First-principles data

Q: What does ωB97M-V//ωB97X-D3(BJ) give for the gas-phase protolysis PtH(CH3)2Cp + H2 → PtH2(CH3)Cp + CH4 (remark: this method missed its lab check on activation energies; part of the path wasn't followed, so the barrier may be higher)?
A: The enthalpy of activation at 298 K (singlet pathway, from separated reactants) is 194.8 kJ mol⁻¹.